Calculated properties

Crystal, Space group, Functional, Result
CdPdCl6, R3, r²SCAN, net magnetization 0.00 Bohr magnetons per atom
WOs2Rh2, Cmcm, r²SCAN, net magnetization 0.00 Bohr magnetons per atom
RbMnSe2, I-4m2, HSE06, calculated VBM–CBM gap 0.00 eV
LiZr₅Sb₃, P6₃/mcm, r²SCAN, formation energy -0.66 eV per atom
MnCoAs, P4/nmm, r²SCAN, max. atomic moment 3.75 μB; magnetisation μ_0M 0.00 T; unsigned degree of spin polarisation at E_F 0.0 %; ferromagnetic stabilization energy relative to the lowest competing magnetic order -76.4 meV per magnetic atom
H2Si2O3, P321, PBE, net magnetization 0.00 Bohr magnetons per atom
VSe, P6₃/mmc, HSE06, net magnetization 0.00 Bohr magnetons per atom
Rb3LaBi2, Ibam, r²SCAN+rVV10, net magnetization 0.00 Bohr magnetons per atom
Li₃FeN₂, Cm, r²SCAN, max. atomic moment 3.14 μB; magnetisation μ_0M 0.00 T; ferromagnetic stabilization energy relative to the lowest competing magnetic order -581.7 meV per magnetic atom
LiBC2O6, C2, r²SCAN+D4, calculated VBM–CBM gap 5.80 eV
ThBi₂, I4/mmm, r²SCAN+rVV10, calculated VBM–CBM gap 0.00 eV
K₃TeBr, R3̄, r²SCAN, calculated E_g (direct) 2.08 eV
FeOCl-type ZrNBr, -, rev-vdW-DF2, formation energy -1.73 eV per atom
SrBrCl, Pnma, diffusion Monte Carlo on cohesion (with LDA's fixed nodes), E_coh (DMC) 4.04 eV per atom
B₆P, R3̄m, diffusion Monte Carlo on cohesion (with LDA's fixed nodes), E_coh (DMC) 5.96 eV per atom
SrCaCu₄S₄, P3̄m1, r²SCAN, calculated E_g (direct) 1.46 eV